According to r²SCAN, Ni3Sb [I4/mmm] has a spin polarization ratio at the Fermi energy (absolute value) of 5 %.